1. SiCl on Si-terminated CoSi₂(111) with 10.8 O atoms per nm² preadsorbed, cell cross-section 1.12 nm^2: r²SCAN+rVV10//rev-vdW-DF2 (remark: the same calculation in rev-vdW-DF2 missed its lab check on clean surfaces; the surface itself rearranges; the layer rearranges into a lower form than its reference; an adsorbed state may be short-lived; the layer has a lower arrangement that the search missed; may include a further rebuilding of the surface) ΔEf (vs. SiH₄(g), HCl(g), H₂(g)) -1.30 eV, change in adsorption energy relative to the clean surface (positive = weaker binding) 0.49 eV
2. CH₃CO adsorbed on the Ir(111) surface precovered with 7.8 × 10^14 CO/cm², cell cross-section 1.03 nm^2: RPBE//rev-vdW-DF2 (remark: the same calculation in rev-vdW-DF2 missed its lab check on clean surfaces; the layer rearranges into a higher form than its reference, and a lower one may exist) ΔEf (vs. CH₄(g), H₂O(g), H₂(g)) 3.15 eV, change in adsorption energy relative to the clean surface (positive = weaker binding) 0.93 eV
3. interstitial O in amorphous Ga-Zn oxide (Ga:Zn = 1:1), at a site where it rests at charge 0 as a peroxide ion, with O bonded to Ga at 1.91 Å, Zn at 2.00 Å, and O bonded to Ga at 1.89 Å, Zn at 2.32 Å, Fermi level at the conduction band minimum, against ½O2: DFT-r2SCAN (remark: a learned potential made the glass; not checked against measurements, and a related check on crystals missed; one site in one model) formation energy at charge 0 0.76 eV, formation energy at charge -2 -1.75 eV
4. F on O's site in amorphous Ga-Zn oxide (Ga:Zn = 1:2), at an O site originally bonded to Ga at 1.87 Å, Zn at 1.99 Å, Zn at 2.20 Å, Zn at 2.21 Å, Fermi level at the conduction band minimum, against ½F2 and ½O2: DFT-r2SCAN (remark: a learned potential made the glass; not checked against measurements; one site in one model; in a larger cell the conduction band may take its electrons) formation energy at charge -1 -0.16 eV
5. BH* on Mo(321): optB88-vdW//rev-vdW-DF2 (remark: the same calculation in rev-vdW-DF2 missed its lab check) formation energy (reference species: BH₃(g), H₂(g)) -1.91 eV
6. SiHOC(CH3)(CHC(CH3)(O)) adsorbed on Ru/Si-terminated CsCl-type RuSi(110): r²SCAN+rVV10//rev-vdW-DF2 (remark: the same calculation in rev-vdW-DF2 missed its lab check) formation energy referenced to gas-phase CH₄, H₂O, SiH₄ and H₂ 4.10 eV
7. oxygen vacancy (V_O) close to the interface between amorphous HfO₂ and amorphous In₃GaZn₂O₈, a-HfO₂ side, 3.3 Å from interface 1, site with 4 Hf nearest neighbors, Fermi level at the valence band maximum of a-In₃GaZn₂O₈, O₂ molecule reference: DFT-r2SCAN (remark: one site in one model; a nearby site is lower; a lower state of another sort isn't counted; includes a wider rearrangement of the stack; not converged with the cell's size; a lower structure may be missing; not checked against measurements) formation energy of the defect with charge q = +2 0.91 eV
8. interstitial H in amorphous In-Ga-Zn oxide (In:Ga:Zn = 3:1:2), mean over sites, Fermi level at the conduction band minimum, against ½H2: DD-PBE0 (remark: a learned potential made the glass; not checked against measurements) formation energy at charge +1 -0.65 eV, formation energy in charge state -1 (hydride configurations only for charge -1) 0.90 eV
9. a-In-Ga-Zn-O (In:Ga:Zn = 10:1:1) containing an O_i defect, EF = Ec, μ = ½E(O₂), O_a–O_b peroxo species when q = 0, r(O_a–Zn) = 2.10 Å, r(O_a–In) = 2.28 Å, r(O_b–In) = 2.18, 2.19, 2.37 Å: DFT-HSE06 (remark: a learned potential made the glass; not checked against measurements, and a related check on crystals missed; a single hole may be bound too weakly; one site in one model; includes a lasting rearrangement of the glass) formation energy at charge -1 1.04 eV
10. chlorine incorporated in place of oxygen in the amorphous InGaZnO₄ network, O site, original bond lengths Ga–O 1.90 Å, Zn–O 2.13 Å, In–O 2.18 and 2.25 Å, EF at the CBM, referenced to ½Cl₂ and ½O₂: DD-PBE0 (remark: a learned potential made the glass; not checked against measurements; one site in one model; the ion has left its site, so it's more like an interstitial near a neutral vacancy; includes a lasting rearrangement of the glass) formation energy at charge -1 2.46 eV
11. CH₃C(C)CHC(CH₂)CH₃* on Ru(0001): optB88-vdW//rev-vdW-DF2 (remark: the same calculation in rev-vdW-DF2 missed its lab check) formation energy (reference species: CH₄(g), H₂(g)) 4.49 eV
12. star-C4 adsorbed on Al-terminated θ-CuAl2(001), star-C4: three bare carbon atoms around a fourth: r²SCAN+rVV10//rev-vdW-DF2 (remark: the same calculation in rev-vdW-DF2 missed its lab check; the surface itself rearranges) formation energy (reference species: CH₄(g), H₂(g)) 9.30 eV